1. Pt-Au compound Pt8Au (I4/mmm, #139), Au_Pt^{0} center (next to 1 Au and 11 Pt), 27 atoms/cell: TASK average DOS within approximately ±0.4 eV of the Fermi level 1.323 states/eV per atom
2. YFe2GeP (I4mm, #107), S_P center, 1-in-5 replacement: MN15-L average DOS within approximately ±0.4 eV of the Fermi level 0.549 states/eV per atom
3. HfTiSi (Pnma), neutral Ti interstitial, 24-atom cell: DFT-LDA average DOS within approximately ±0.4 eV of the Fermi level 0.907 states/eV per atom
4. titanium platinum telluride Ti6PtTe2 (P-62m, #189): TM average DOS within approximately ±0.4 eV of the Fermi level 0.830 states/eV per atom
5. Mg-Cu-Zn compound MgCu3Zn9 (P-1, #2), V_Zn^{0} center (14-fold site), 26 atoms/cell: HSE06 hybrid DFT average DOS within approximately ±0.4 eV of the Fermi level 0.178 states/eV per atom
6. neodymium nickel phosphide NdNi2P2 (I4/mmm, #139): BEEF-vdW average DOS within approximately ±0.4 eV of the Fermi level 1.277 states/eV per atom, spin polarization near the Fermi level 63.30 %, max. atomic spin moment ms 3.075 μ_B
7. CuZnCr4S8 (I-4m2): HSE06 hybrid DFT average DOS within approximately ±0.4 eV of the Fermi level 0.225 states/eV per atom, spin polarization near the Fermi level 68.92 %, max. atomic spin moment ms 2.899 μ_B
8. Al2GaPN2 (C2, #5): LAK average DOS within approximately ±0.4 eV of the Fermi level 0.100 states/eV per atom
9. zirconium telluride Zr5Te6 (P-3m1, #164), Pb_Zr center (site 4 of 4), 1-in-15 replacement: HSE06 hybrid DFT average DOS within approximately ±0.4 eV of the Fermi level 0.444 states/eV per atom
10. Pt-Cu compound Pt8Cu (I4/mmm, #139): rev-vdW-DF2 average DOS within approximately ±0.4 eV of the Fermi level 1.298 states/eV per atom
11. rock-salt yttrium monoselenide, Y_i^{0} center, 32 atoms/cell: DFT (PBEsol) average DOS within approximately ±0.4 eV of the Fermi level 0.501 states/eV per atom
12. ScPd9Ag2 (P4/mmm): SG4 average DOS within approximately ±0.4 eV of the Fermi level 0.894 states/eV per atom
13. indium gold antimonide InAu2Sb (P4/mmm, #123), Ge_Sb center, 1-in-8 replacement: HSE12s average DOS within approximately ±0.4 eV of the Fermi level 0.372 states/eV per atom
14. Ir2Cu3Al5 (C2/m), neutral Al vacancy (next to 5 Al, 4 Cu and 2 Ir), 30-atom cell: DFT-LDA average DOS within approximately ±0.4 eV of the Fermi level 0.346 states/eV per atom
15. Ni-Ag-Cu-In compound Ni2AgCuIn8 (P422, #89), Fe_Ni center (site 2 of 2), 1-in-4 replacement: r2SCAN+rVV10 average DOS within approximately ±0.4 eV of the Fermi level 0.419 states/eV per atom, spin polarization near the Fermi level -7.44 %, total spin magnetic moment of the cell 3.147 μ_B, max. atomic spin moment ms 2.832 μ_B
16. BaMo3Se3 (P63/m): r2SCAN+D3(BJ)-ATM average DOS within approximately ±0.4 eV of the Fermi level 0.408 states/eV per atom
17. magnesium platinum aluminum silicide Mg2Pt4AlSi3 (P-4m2, #115), Al_Mg^{0} center, 40 atoms/cell: r2SCAN+SOC average DOS within approximately ±0.4 eV of the Fermi level 0.372 states/eV per atom
18. YMo2W2Cu3O12 (C2/m): EV93 average DOS within approximately ±0.4 eV of the Fermi level 0.334 states/eV per atom, spin polarization near the Fermi level 18.10 %
19. Ti5VC2N4 (Cm), W substituting for Ti (site 4 of 5), 1 in 15: r2SCAN+SOC average DOS within approximately ±0.4 eV of the Fermi level 0.392 states/eV per atom
20. L12 Fe3Ge, Zr_Fe center, x_Zr = 8.33%: DFT (PBEsol) average DOS within approximately ±0.4 eV of the Fermi level 0.933 states/eV per atom, spin polarization near the Fermi level -37.01 %, total spin magnetic moment of the cell 22.06 μ_B, max. atomic spin moment ms 2.347 μ_B
21. La-Zn-Ga compound LaZn5Ga2 (Immm, #71), Sn_Ga center, 1-in-8 replacement: r2SCAN meta-GGA average DOS within approximately ±0.4 eV of the Fermi level 0.251 states/eV per atom
22. Au-In compound AuIn2 (Fm-3m, #225), Gd_In center, 1-in-16 replacement: r2SCAN meta-GGA (remark: doubtful) average DOS within approximately ±0.4 eV of the Fermi level 0.343 states/eV per atom
23. Y4AgSeS2 (P2/m, #10): HSE06 hybrid DFT average DOS within approximately ±0.4 eV of the Fermi level 0.451 states/eV per atom
24. Pt-Cu compound Pt5Cu (P4/mmm, #123): HSE06 hybrid DFT average DOS within approximately ±0.4 eV of the Fermi level 0.974 states/eV per atom